crystal & symmetry & system & functional & result \\
\hline
zavaritskite (bismuth oxide fluoride) & - & gap: HSE06, wavelength: 589, thickness: 500 & r2SCAN with spin-orbit coupling, by independent particles and with the shift to HSE06's gap & spread in the absorption edge across light polarizations with SOC 0.68 eV; optical absorption coefficient at 589 nm including spin-orbit coupling 0 per μm; maximum theoretical photovoltaic efficiency of a 500 nm thick absorber layer including spin-orbit coupling 0.0 %; independent-particle electronic dielectric constant ε∞ with SOC 4.73; Abbe number with SOC 24.0 \\
BiAuO2 & P21/m & gap: HSE06, wavelength: 633, thickness: 500 & r2SCAN with spin-orbit coupling, by independent particles and with the shift to HSE06's gap & spread in the absorption edge across light polarizations with SOC 0.36 eV; optical absorption coefficient at 633 nm including spin-orbit coupling 0 per μm; maximum theoretical photovoltaic efficiency of a 500 nm thick absorber layer including spin-orbit coupling 11.6 %; independent-particle electronic dielectric constant ε∞ with SOC 6.96 \\
Mg2HgCdSe4 & #121 & gap: HSE06, wavelength: 589, thickness: 500 & r2SCAN with spin-orbit coupling, by independent particles and with the shift to HSE06's gap & spread in the absorption edge across light polarizations with SOC 0.10 eV; optical absorption coefficient at 589 nm including spin-orbit coupling 2.38 per μm; maximum theoretical photovoltaic efficiency of a 500 nm thick absorber layer including spin-orbit coupling 22.8 %; independent-particle electronic dielectric constant ε∞ with SOC 5.71 \\
LiBiSiO4 & Pnma & gap: HSE06, wavelength: 589, thickness: 500 & r2SCAN with spin-orbit coupling, by independent particles and with the shift to HSE06's gap & spread in the absorption edge across light polarizations with SOC 0.00 eV; optical absorption coefficient at 589 nm including spin-orbit coupling 0 per μm; maximum theoretical photovoltaic efficiency of a 500 nm thick absorber layer including spin-orbit coupling 0.0 %; independent-particle electronic dielectric constant ε∞ with SOC 4.04; Abbe number with SOC 21.1 \\